Computed values

According to r2SCAN+rVV10, Amm2 BaTiO3(010) on F-43m CdTe(110) has a work of separation of 0.40 J/m², a shortest distance across of 2.20 Å and an interface dipole of -0.54 eV.
At the r2SCAN+rVV10 level, indium(101)/alumina(0001) (corundum structure) (remark: this method failed a lab check: a work of adhesion's change between two substrates) shows a work of separation of 0.75 J/m² and a work of adhesion (at most twice the metal's surface energy) of 0.75 J/m². When In on Al2O3 is measured, the work of adhesion is 0.245 J/m² (liquid metal, sessile drop).